Calculated properties

compound; system; method; remark; 0 K thermochemical threshold energy [eV]
gas-phase NH₂⁺ formation via e⁻ + TaF₂(NH₂) → TaF₂ + NH₂⁺ + 2e⁻; -; B2GP-PLYP-D3(BJ)//ωB97X-D3(BJ); "not checked against measurements; a ground state's spin is unsure"; 15.65
gas-phase ion-pair formation e⁻ + RhCp(chd) → Rh(chd)⁺ + Cp⁻ + e⁻; chd: 1,3-cyclohexadiene; B2GP-PLYP-D3(BJ)//ωB97X-D3(BJ); not checked against measurements; 8.72
the gas-phase dissociative ionization e⁻ + RuClBr → RuBr + Cl⁺ + 2 e⁻; -; ωB97M-V//ωB97X-D3(BJ); not checked against measurements; 16.71
CH₃⁻ formation by electron attachment to gas-phase CH₃I with loss of a neutral iodine atom; -; ωB97M-V//ωB97X-D3(BJ); not checked against measurements; 2.26